Q: What does r²SCAN+rVV10 with HSE06 band edges give for AlInAs2(100) [P-4m2] [zincblende (110)] with a CuGaSe2(101) [I-42d] overlayer?
A: The VBO (CuGaSe2 relative to AlInAs2) is -0.0281 eV and the CBO (CuGaSe2 relative to AlInAs2) is -0.0623 eV.

Q: What does r²SCAN+rVV10 with HSE06 band edges give for a vertical ZrS3/GaSe heterostructure of monolayers (remark: this method failed a lab check: barrier for holes)?
A: The VBO (GaSe relative to ZrS3) is 0.284 eV.

Task: estimate the r²SCAN+rVV10 with HSE06 band edges result for SiO2(01-11) [P3_221] with a SrBi2O4(100) [C2/m] overlayer.
Answer: VBO (SrBi2O4 relative to SiO2) 2.95 eV and CBO (SrBi2O4 relative to SiO2) -1.38 eV

Q: What does r²SCAN+rVV10 with HSE06 band edges give for I4/mmm ZrAl3(001) on F-43m BeSe(110) (remark: this method failed a lab check: a barrier's change between two metals on one substrate)?
A: The φ_Bn is 1.32 eV and the φ_Bp is 2.02 eV.